DFT results

harmonic transition-state theory on rev-vdW-DF2 run on the reaction HI* → H* + I* on Rh(111) precovered with 1.3 hfac per nm², 1.57 nm² cell, hfac: hexafluoroacetylacetonate (remark: this method missed its lab check on clean surfaces' barriers; the saddle is mainly another motion than the bond's breaking) finished: log10 of the rate constant of the forward reaction in s⁻¹ at 200 °C = 12.7, log10 of the rate constant of the forward reaction in s⁻¹ at 300 °C = 12.7, log10 of the rate constant of the forward reaction in s⁻¹ at 400 °C = 12.8, log10 of the backward rate constant in site⁻¹ s⁻¹ at 300 °C and unit coverages = -2.9